First-principles data

LAK gives Pd on the Li site (PdLi) (site 2 of 2) in lithium tantalum niobium oxide (Li<sub>2</sub>TaNbO<sub>6</sub>) (space group R3) (1 out of 8) a total magnetic moment per cell of 1 μB and a largest on-site spin moment of 0.789 μB.
PW91 gives the B20 cobalt monosilicide (001) surface (space group P2<sub>1</sub>3) (film thickness 11.0 Å) (remark: doubtful: it includes the strain energy of another functional's geometry) a surface formation energy of 1.80 J/m².
DFT-PBEsol gives InGaAl₂P₄ (indium gallium aluminum phosphide) (space group R3m) a calculated min. direct gap of 1.276 eV.
DFT-PBE predicts that a (11-20) slab of bismuth (t ≈ 12 Å, outermost Bi atoms replaced with In) has a calculated VBM–CBM gap of 0.00 eV.